Computed values

B3LYP-D4/C-PCM run on second intermediate in the aqueous cleavage of the Si-Si bond of SiH2F-SiH3 (a cluster model of silicon) by water (helped by H3PO4), 3 further explicit waters, etchant at 1 mol/L, associative path; at this point: with the bond broken and a new group on the center finished: Si-Si distance (bond to the leaving group) = 4.231 Å, Si-O distance (new bond) = 1.635 Å, angle between the new bond and the bond to the leaving group = 43 degrees
B3LYP-D4/C-PCM run on the second intermediate in the aqueous cleavage of the Si-Si bond of SiH(SiH3)2-SiH3 (a cluster model of silicon) by F⁻, 4 further explicit waters, etchant at 1 mol/L, associative path; at this point: with the bond broken and a new group on the center finished: Si-Si distance (bond to the leaving group) = 3.486 Å, Si-F distance (new bond) = 1.686 Å, angle between the new bond and the bond to the leaving group = 162 degrees
B3LYP-D4/C-PCM run on intermediate in the aqueous oxidation of the Si-Si bond of SiH3-SiH3 (a cluster model of silicon) by HO2⁻, 6 further explicit waters, etchant at 1 mol/L, multistep oxidation; at this point: with the bond whole finished: Si-Si distance (bond to the leaving group) = 2.350 Å
B3LYP-D4/C-PCM run on the third intermediate in the aqueous cleavage of the Si-Si bond of SiF3-Si(OH)3 (a cluster model of silicon) by HF2⁻, 3 further explicit waters, etchant at 1 mol/L, associative path; at this point: with the bond broken and a new group on the center finished: Si-Si distance (bond to the leaving group) = 5.036 Å
B3LYP-D4/C-PCM run on first transition state in the aqueous cleavage of the Si-Si bond of SiH3-SiH3 (a cluster model of silicon) by OH⁻, 2 further explicit waters, etchant at 1 mol/L, associative path; at this point: Si-O forms finished: Si-Si distance (bond to the leaving group) = 2.336 Å, magnitude of the imaginary frequency = 99 cm-1, Si-O distance (forming bond) = 2.416 Å, angle between the forming bond and the bond to the leaving group = 78 degrees
B3LYP-D4/C-PCM run on the first intermediate in the aqueous cleavage of the Si-Si bond of SiF3-SiF3 (a cluster model of silicon) by F⁻, 3 further explicit waters, etchant at 1 mol/L, associative path; at this point: adduct finished: Si-Si distance (bond to the leaving group) = 2.343 Å, Si-O distance (new bond) = 1.667 Å, angle between the new bond and the bond to the leaving group = 122 degrees
B3LYP-D4/C-PCM run on second transition state in the aqueous cleavage of the Si-Si bond of Si(OH)3-Si(OH)3 (a cluster model of silicon) by HF, 3 further explicit waters, etchant at 1 mol/L, associative path; at this point: Si-Si breaks finished: Si-Si distance (bond to the leaving group) = 3.038 Å, magnitude of the imaginary frequency = 102 cm-1
ωB97X-D3(BJ) run on the transition state of the gas-phase addition Ta((CH3)3CN)(N(CH3)2)3 + Si2H6 → Ta(SiH3NC(CH3)3)(N(CH3)2)3(SiH3), singlet path finished: Si-Si distance (breaking bond) = 2.47 Å, Si-Si Mayer bond order (breaking bond) = 0.79, Ta-Si distance (forming bond) = 2.95 Å, Ta-Si Mayer bond order (forming bond) = 0.23, Si-N distance (forming bond) = 1.89 Å, Si-N Mayer bond order (forming bond) = 0.66
B3LYP-D4/C-PCM run on the second intermediate in the aqueous cleavage of the Si-Si bond of SiH2(OH)-SiH3 (a cluster model of silicon) by NH2O⁻, 3 further explicit waters, etchant at 1 mol/L, associative path; at this point: with the bond broken and a new group on the center finished: Si-Si distance (bond to the leaving group) = 4.338 Å
B3LYP-D4/C-PCM run on fourth transition state in the aqueous cleavage of the Si-Si bond of SiF3-SiF3 (a cluster model of silicon) by water, 3 further explicit waters, in pure water, associative path; at this point: H transfer finished: Si-Si distance (bond to the leaving group) = 4.193 Å, magnitude of the imaginary frequency = 977 cm-1
B3LYP-D4/C-PCM run on first intermediate in the aqueous cleavage of the Si-Si bond of Si(OH)3-Si(SiH3)(GeH3)2 (a cluster model of SiGe) by F⁻, 3 further explicit waters, etchant at 1 mol/L, associative path; at this point: adduct finished: Si-Si distance (bond to the leaving group) = 2.359 Å, Si-F distance (new bond) = 1.831 Å, angle between the new bond and the bond to the leaving group = 87 degrees
B3LYP-D4/C-PCM run on first transition state in the aqueous cleavage of the Si-Si bond of SiHF2-SiH3 (a cluster model of silicon) by water (helped by NH3), 3 further explicit waters, etchant at 1 mol/L, associative path; at this point: Si-O forms and 2 H transfers finished: Si-Si distance (bond to the leaving group) = 2.350 Å, magnitude of the imaginary frequency = 601 cm-1, Si-O distance (forming bond) = 1.945 Å, angle between the forming bond and the bond to the leaving group = 89 degrees
B3LYP-D4/C-PCM run on TS1 for HF2⁻-induced cleavage of the Si-Si bond of the Si cluster model SiH(SiH3)2-SiH3 in water, 6 further explicit waters, etchant at 1 mol/L, associative path; at this point: Si-F forms finished: Si-Si distance (bond to the leaving group) = 2.409 Å, magnitude of the imaginary frequency = 92 cm-1, Si-F distance (forming bond) = 2.161 Å, angle between the forming bond and the bond to the leaving group = 176 degrees
B3LYP-D4/C-PCM run on second transition state in the aqueous oxidation of the Si-Si bond of Si(SiH3)2F-SiH3 (a cluster model of silicon) by H2O2 with HF, 3 further explicit waters, etchant at 1 mol/L, its parts already together, multistep oxidation; at this point: Si-O forms, Si-Si breaks, O-O breaks and 3 H transfers finished: Si-Si distance (bond to the leaving group) = 2.420 Å, magnitude of the imaginary frequency = 456 cm-1
B3LYP-D4/C-PCM run on the second intermediate in the aqueous cleavage of the Si-Si bond of Si(OH)3-Si(OH)3 (a cluster model of silicon) by OH⁻, 3 further explicit waters, etchant at 1 mol/L, associative path; at this point: with the bond broken and a new group on the center finished: Si-Si distance (bond to the leaving group) = 4.091 Å